DFT results

Crystal  Space group  Case  Functional  Remark  Result
Ru(cyclo[CCHCHCHCHCH])(chd) adsorbed on Ru(0001) precovered with 1.3 C6H6 per nm²  -  1.59 nm² cell, chd: 1,3-cyclohexadiene  r2SCAN+rVV10//rev-vdW-DF2  the same calculation in rev-vdW-DF2 missed its lab check on clean surfaces  formation energy (against Ru(s), CH4(g) and H2(g)) 12.02 eV; change in adsorption energy from the clean surface (positive if weaker) 0.60 eV
Au  No. 225  free-standing 0.47 nm diameter [100] nanowire, 4 atoms per repeat  r²SCAN  -  mean change in bond length on relaxing from the ideal cut -4.2 %; largest distance between nuclei across the wire 2.7 Å
Σ3 (7 7 1̄1)/(5̄ 5̄ 13)[11̄0] asymmetric tilt grain boundary in fcc Ir  -  -  r²SCAN  not checked against measurements  work of separation 4.73 J/m²
the reaction CNH* → NH* + C* on Cu(111)  -  -  RPBE//rev-vdW-DF2  -  activation barrier from the adsorbed reactant 2.98 eV
H-transfer step from adsorbed CH₂CH₂OH to the Co(0001) surface, CH₂CH₂OH* → CH₂CHOH* + H*  -  -  r2SCAN+rVV10//rev-vdW-DF2  not checked against measurements  reaction energy (each species adsorbed separately) -0.35 eV
gas-phase dissociative electron attachment e⁻ + AsHPh → AsPh⁻ + H  -  -  CCSD(T)//ωB97X-D3(BJ)  not checked against measurements  thermochemical threshold energy at 0 K 1.67 eV
the reaction ScBr* → Sc* + Br* on Al/Sc-terminated Al3Sc(111) precovered with 12.1 N per nm²  -  1.16 nm² cell  rev-vdW-DF2  this method missed its lab check on clean surfaces' barriers; the layer has a lower arrangement that the search missed; the barrier may be too high, as the path starts above the reactants' lowest state; the saddle has no imaginary mode on a rigid slab; the surface itself rearranges; the layer rearranges into a higher form than its reference, and a lower one may exist; may include a further rebuilding of the surface  energy of the transition state less that on the clean surface, both relative to the gas -2.59 eV
silicon–fluorine bond hydrolysis in Si(OH)₃-F by liquid water  -  3 further explicit waters, in pure water, associative path  PBE0-D3(BJ)/SMD//B3LYP-D4  this method missed its lab check  Gibbs energy of the reactant complex relative to the separated reactants (25 °C) 1.9 kJ/mol; Gibbs energy of the first transition state relative to the separated reactants (Si-O forms and 2 H transfers, 25 °C) 53.4 kJ/mol; Gibbs energy of the intermediate relative to the separated reactants (adduct, 25 °C) 41.6 kJ/mol; Gibbs energy of the second transition state relative to the separated reactants (Si-F breaks, 25 °C) 74.8 kJ/mol; Gibbs energy of the product complex relative to the separated reactants (25 °C) 19.1 kJ/mol
diamond cubic Si  Fd-3m  Te on Si's site next to interstitial F, charge +1, C3v symmetry  HSE06 at r2SCAN's lattice  -  bond length F-Si (at the defect, 64-site cell, one k-point) 1.702 Å
clean amorphous InGaZnO₄ surface  -  In atom (bonded to 2 C and N, and to O of the surface) of intact adsorbed (3-dimethylaminopropyl)dimethylindium, coverage 0.86 per nm²  HSE06 ΔSCF on r2SCAN+rVV10 geometries  its lab check passed, but had no case like this; one small patch, and a learned potential made the glass; partly dissociated, with a bond stretched by over 18%; its calibration, in a metal, may not carry over; at best metastable, as a reacted form is lower  core-level In 3d5/2 binding energy (from the vacuum level of the adsorbate-free surface, calibrated to one measured line) 450.87 eV
gaseous BMe2(NEtMe)  -  name: (ethylmethylamino)dimethylborane  ωB97X-D3(BJ)  -  Hirshfeld charge on the B atom 0.16 e; Hirshfeld charge on each methyl ligand -0.09 e; Hirshfeld charge on the ethylmethylamido ligand 0.01 e
amorphous Al₂O₃ with 7.2 OH groups/nm²  -  O atom (bonded to W) of intact adsorbed WOCl4, coverage 0.90 per nm²  r2SCAN ΔSCF on r2SCAN+rVV10 geometries  its lab check passed, but had no case like this; one small patch, and a learned potential made the glass; the surface is metastable, as it has a lower form; a bond of the surface opens  initial-state part of the O 1s shift (relative to the substrate's own line) 1.76 eV
an isolated pair of neutral Fe and Ir atoms  -  lowest electronic state found, head-on collision, by centre-of-mass energy  scalar-relativistic Hartree-Fock  not checked against measurements  distance of closest approach (at 300 eV) 0.856 Å; distance of closest approach (at 1000 eV) 0.646 Å; distance of closest approach (at 3000 eV) 0.4693 Å
H in place of one Si atom in the top plane of the Si-terminated CoSi2(111) surface  -  H sits at the side of the vacancy, whose formation is included  r2SCAN+rVV10 on rescaled rev-vdW-DF2 geometries  the same calculation in rev-vdW-DF2 missed its lab check on pure metals; the thin clean slab is slightly more stable with its upper planes slid; metastable, as the impurity lies lower away from the site  substitution energy (H taken from gaseous ½ H2, Si returned to solid Si) 1.46 eV; segregation energy (from the like site 6.1 Å deep, negative if this site is favored) -0.87 eV
gaseous Ta(N(CH3)2)5  -  10 Pa in 100 Pa of N2  unimolecular rate theory on ωB97M-V//PBE0-D3(BJ)  this method missed its lab check on main-group rates  log10 of the total one-step unimolecular decomposition rate in s⁻¹ (100 °C) -6.4; log10 of the total one-step unimolecular decomposition rate in s⁻¹ (200 °C) -2.1; log10 of the total one-step unimolecular decomposition rate in s⁻¹ (300 °C) 0.7; log10 of the total one-step unimolecular decomposition rate in s⁻¹ (400 °C) 2.7; temperature at which the total one-step unimolecular decomposition rate reaches 0.01 s⁻¹ 205 °C
reaction Mo((CH3)3CN)2* → Mo(CH3C(CH2)(CH3)N)((CH3)3CN)* + H* on Si-terminated tetragonal MoSi2(112)  -  -  RPBE//rev-vdW-DF2  this method puts whole depositions too far uphill  reaction energy (each species adsorbed separately) -0.85 eV